First-principles data

RPBE//rev-vdW-DF2 run on Mo((CH3)3CN)2(C2H5)Cl adsorbed on Mo(110) (remark: the same calculation in rev-vdW-DF2 missed its lab check; a bond is so stretched that an adsorbate may be little more than its pieces; some starts fell apart, so it may be short-lived) finished: reaction energy of formation from solid molybdenum and the gases CH₄, NH₃, HCl and H₂ = 7.65 eV
HISS run on interstitial O in amorphous In-Zn oxide (In:Zn = 1:3), at a site where it rests at charge 0 as a peroxide ion, with O bonded to Zn at 1.98 Å, In at 2.18 Å, and O bonded to Zn at 1.94 Å, Zn at 2.08 Å, In at 2.27 Å, Fermi level at the conduction band minimum, against ½O2 (remark: a learned potential made the glass; not checked against measurements, and a related check on crystals missed; one site in one model; includes a lasting rearrangement of the glass) finished: formation energy in charge state 0 = 0.82 eV
rev-vdW-DF2 run on Ta(NH)Br4 adsorbed on N-terminated ε-TaN(10-11) (remark: this method missed its lab check) finished: E_f (vs. Ta(s), HBr(g), NH₃(g), H₂(g)) = -8.83 eV
optB88-vdW//rev-vdW-DF2 run on SiH₂CH₃ surface species on a NbSi₂(101̄2) slab with silicon termination (remark: the same calculation in rev-vdW-DF2 missed its lab check) finished: formation energy E_f with respect to gaseous CH₄, SiH₄ and H₂ = -0.64 eV